First-principles data

formula & method & shortest bond from adsorbate C to surface Cu [Å] & longest C-C bond length within the adsorbate [Å] & longest C-H bond length within the adsorbate [Å] \\
\hline
CCHCHCC/Cu(111) & rev-vdW-DF2 & 1.92 & 1.41 & 1.10 \\